Formula & Symmetry & Case & Theory & Remark & Formation energy with Fermi level at valence band top (charge +1) [eV] & Formation energy with Fermi level at valence band top (charge 0) [eV] \\
\hline
ScBa$_{2}$O$_{3}$F & I4mm, No. 107 & Cl dopant on an O site (Cl$_\text{O}$), Wyck. 2a, frac. coords. 0 0 0.48, most defect-favoring growth limit & r²SCAN with HSE06 band edges & further charges may be stable & -2.50 & 2.25 \\